Computed values

| crystal | system | theory | remark | result |
|---|---|---|---|---|
| (0001) face of wurtzite-structure ZnO after hydroxylation, carrying 5.6 OH bridges per nm² | surface Zn atom (bonded to 3 O, and to O of the adsorbate; 1.4 Å below the adsorbate-free surface's top heavy atom; one of 2 alike) beside reacted acetylacetone (enol) (split into C5H7O2 (on Zn) and H (on O)), θ = 0.92 nm⁻² | r²SCAN+rVV10 | the slab has an unscreened polarization field; other products may be lower | shortest Zn-O bond distance 1.93 Å; longest Zn–O bond 1.95 Å; Zn–O bond length to the adsorbate 2.01 Å |
| bare amorphous InGaZnO4 | surface Zn atom (bonded to 3 O, and to I of the adsorbate; 0.9 Å below the adsorbate-free surface's top heavy atom; one of 3 alike) beside reacted SiH2I2 (split into H2ISi (on O) and I (on Zn)), coverage 0.86 per nm² | r²SCAN+rVV10 | one small patch, and a learned potential made the glass; other products may be lower | shortest Zn-O bond distance 1.85 Å; longest Zn–O bond 1.96 Å; Zn–I bond length to the adsorbate 2.78 Å |